First-principles data

| crystal | symmetry | system | functional | lattice strain Δd/d_0 of the (0001) planes [%] |
|---|---|---|---|---|
| rhombohedral Na2HCl | No. 166 | (0001)-plane biaxial strain: +2% | DFT-PBEsol | -1.212 |
| rhombohedral CuInI4 | No. 166 | (0001)-plane biaxial strain: +1.5% | PBE+D3(BJ) | -1.415 |
| hexagonal Nb5MoN6 | No. 187 | (0001)-plane biaxial strain: -0.8% | DFT-PBEsol | 0.357 |
| theta-tantalum mononitride | - | (0001)-plane biaxial strain: +1% | DFT-PBEsol | -0.364 |
| rhombohedral ordered In1.5Al0.5O3 | No. 146 | (0001)-plane biaxial strain: -0.8% | DFT-PBEsol | 0.750 |
| Hf8Al4CN3 | P-3m1 | +4.5% biaxial strain in the (0001) plane | DFT-PBEsol | -3.197 |
| rhombohedral Zn2ScAl3O8 | No. 166 | (0001)-plane biaxial strain: +0.8% | DFT-PBEsol | -0.469 |
| rhombohedral Hf5CN4 | No. 166 | (0001)-plane biaxial strain: -1.5% | DFT-PBE | 1.185 |
| trigonal Cu3Se2Te | No. 156 | (0001)-plane biaxial strain: +2% | DFT-PBEsol | -1.134 |
| trigonal TiCrAlC | No. 164 | (0001)-plane biaxial strain: -1% | DFT-PBE | 0.632 |
| trigonal Mg2Zn2S3Se | No. 156 | (0001)-plane biaxial strain: -0.8% | DFT-PBEsol | 0.635 |
| delafossite CuRhO2 | - | (0001)-plane biaxial strain: +3% | DFT-PBEsol | -2.360 |
| rhombohedral InGaO3 | No. 148 | (0001)-plane biaxial strain: -1% | DFT-PBE | 0.833 |
| trigonal Hf2ZrSe6 | No. 164 | (0001)-plane biaxial strain: +0.8% | PBE+D3(BJ) | -0.312 |
| rhombohedral BaNiSe2 | No. 166 | (0001)-plane biaxial strain: +1% | DFT-PBEsol | -1.015 |
| PbB2GeO6 | R-3 | +3% biaxial strain in the (0001) plane | DFT-PBEsol | -3.977 |